extra Ge atom in phosphosilicate glass with one P to eight Si, Fermi level at mid-gap by HSE06 on r2SCAN geometries (remark: not checked against measurements; the glass is a bond-switching model; no lower charge was tried) -> ground-state charge state 0.00 e
an extra Cd atom in amorphous Si3N4, Fermi level at mid-gap by DD-PBE0 on r2SCAN geometries (remark: not checked against measurements; a learned potential made the glass; no lower charge was tried; the guest binds to a flaw of the glass in some cells) -> ground-state charge state 0.00 e
an extra Ni atom in amorphous Ta3N5, Fermi level at mid-gap by HSE06 on r2SCAN geometries (remark: not checked against measurements; a learned potential made the glass) -> ground-state charge state 2 e
Au_i in amorphous InGaZnO4, Fermi level at mid-gap by DFT (r2SCAN) (remark: not checked against measurements; a learned potential made the glass) -> ground-state charge state 1 e
AlAs in F-43m, no. 216, substitutional Si on the As site at the As-core 30° Shockley partial, Burgers vector 1/6⟨112⟩, line along ⟨110⟩, glide plane (111), core structure: glide set, with its core atoms paired along the line, one defect per 16.1 Å of line by HSE06 on r2SCAN geometries (remark: not checked against measurements) -> most stable charge state at the dislocation core with the Fermi level at mid-gap -1 e, thermodynamically stable defect charge state in bulk, midgap Fermi level -1 e, Fermi level above the bulk VBM at which the defect in the bulk changes between charge states 0 and -1 0.29 eV
interstitial Mg in a-SiCN:H with 21 at.% H, Fermi level at mid-gap by r2SCAN+rVV10 on r2SCAN geometries (remark: not checked against measurements; the glass is a bond-switching model; no lower charge was tried; the guest binds to a flaw of the glass in some cells) -> ground-state charge state 0.00 e
Ag_i in amorphous Si4O5N2, Fermi level at mid-gap by DFT (r2SCAN) (remark: not checked against measurements; a learned potential made the glass; charge or spin leaves the guest in some cells) -> ground-state charge state 0.00 e
an extra Ti atom in amorphous Si3N4, Fermi level at mid-gap by r2SCAN+rVV10 on r2SCAN geometries (remark: not checked against measurements; a learned potential made the glass; no lower charge was tried; the guest binds to a flaw of the glass in some cells) -> ground-state charge state 1 e
an extra Co atom in amorphous AlN, Fermi level at mid-gap by DD-PBE0 on r2SCAN geometries (remark: not checked against measurements; a learned potential made the glass) -> ground-state charge state 1 e
Ga_i in Si-rich a-SiN:H with 13 at.% H, Fermi level at mid-gap by DFT (r2SCAN) (remark: not checked against measurements; the glass is a bond-switching model) -> ground-state charge state 1 e
SiC in P63mc, Ta on Si's site at the C core of the basal 90° Shockley partial, 4H polytype, Burgers vector 1/3⟨1-100⟩, line along ⟨11-20⟩, glide plane (0001), core structure: glide set, with the double-period reconstruction, one defect per 12.3 Å of line by HSE06 on r2SCAN geometries (remark: not checked against measurements) -> most stable charge state at the dislocation core with the Fermi level at mid-gap -1 e, thermodynamically stable defect charge state in bulk, midgap Fermi level 1 e, ε(+1/-1) − E_VBM,bulk at the core 1.56 eV, Fermi level above the bulk VBM at which the defect in the bulk changes between charge states +1 and 0 2.51 eV, Fermi level above the bulk VBM at which the defect in the bulk changes between charge states 0 and -1 3.13 eV
AsGa in F-43m, no. 216, substitutional Sb on the As site at the As-core 90° Shockley partial, Burgers vector 1/6⟨112⟩, line along ⟨110⟩, glide plane (111), core structure: glide set, with the double-period reconstruction, one defect per 16.0 Å of line by HSE06 on r2SCAN geometries (remark: not checked against measurements) -> most stable charge state at the dislocation core with the Fermi level at mid-gap 0.00 e, thermodynamically stable defect charge state in bulk, midgap Fermi level 0.00 e, ε(0/-3) − E_VBM,bulk at the core 0.99 eV
Si in Fd-3m, interstitial Ar at the Lomer edge dislocation, Burgers vector 1/2⟨110⟩, line along ⟨110⟩, glide plane (001), core structure: 5/7 ring, one defect per 15.4 Å of line by HSE06 on r2SCAN geometries (remark: not checked against measurements; the crystal between the cell's cores is strongly sheared) -> most stable charge state at the dislocation core with the Fermi level at mid-gap 0.00 e, thermodynamically stable defect charge state in bulk, midgap Fermi level 0.00 e, Fermi level above the bulk VBM at which the defect in the bulk changes between charge states +2 and +1 0.14 eV, Fermi level above the bulk VBM at which the defect in the bulk changes between charge states +1 and 0 0.29 eV
amorphous silicon oxycarbide with 9% C and without H, containing one interstitial Ge atom, Fermi level at mid-gap by r2SCAN+rVV10 on r2SCAN geometries (remark: not checked against measurements; the glass is a bond-switching model; no lower charge was tried) -> ground-state charge state 0.00 e
Ru_i in amorphous MgAl2O4, Fermi level at mid-gap by DFT (r2SCAN) (remark: not checked against measurements; a learned potential made the glass) -> ground-state charge state 1 e
interstitial Sr atom in organosilicate glass (SiCOH) with one methyl per three Si atoms, Fermi level at mid-gap by r2SCAN+rVV10 on r2SCAN geometries (remark: not checked against measurements; the glass is a bond-switching model) -> ground-state charge state 2 e
Co_i in amorphous Na2Si2O5, Fermi level at mid-gap by PBEsol on r2SCAN geometries (remark: not checked against measurements; a learned potential made the glass) -> ground-state charge state 2 e
Rh atom dissolved interstitially in amorphous SiBCN with 8% H content, Fermi level at mid-gap by DD-PBE0 on r2SCAN geometries (remark: not checked against measurements; the glass is a bond-switching model; no lower charge was tried; the guest binds to a flaw of the glass in some cells; charge or spin leaves the guest in some cells) -> ground-state charge state 1 e
InP in F-43m, no. 216, substitutional C on the P site at the In-core 90° Shockley partial, Burgers vector 1/6⟨112⟩, line along ⟨110⟩, glide plane (111), core structure: glide set, with the double-period reconstruction, one defect per 16.7 Å of line by HSE06 on r2SCAN geometries (remark: not checked against measurements) -> thermodynamically stable defect charge state at the core, EF at 64% of the band gap above the VBM 1 e, ground-state charge of the defect in bulk material away from the dislocation, Fermi level 64% of the gap above the valence band edge -1 e
Bi_i in amorphous La2O3, Fermi level at mid-gap by HSE06 on r2SCAN geometries (remark: not checked against measurements; a learned potential made the glass; this method may prefer other sites) -> ground-state charge state 1 e
W_i in amorphous Zr2Al2O7, Fermi level at mid-gap by PBEsol on r2SCAN geometries (remark: not checked against measurements; a learned potential made the glass) -> ground-state charge state 5 e
an extra Ti atom in organosilicate glass (SiCOH) with two methyl groups to three Si, Fermi level at mid-gap by HSE06 on r2SCAN geometries (remark: not checked against measurements; the glass is a bond-switching model; a higher charge may be more stable) -> ground-state charge state 1 e
an extra K atom in amorphous HfSiO4, Fermi level at mid-gap by r2SCAN+rVV10 on r2SCAN geometries (remark: not checked against measurements; a learned potential made the glass) -> ground-state charge state 1 e
Ni_i in amorphous TiO2, Fermi level at mid-gap by HSE06 on r2SCAN geometries (remark: not checked against measurements; a learned potential made the glass) -> ground-state charge state 2 e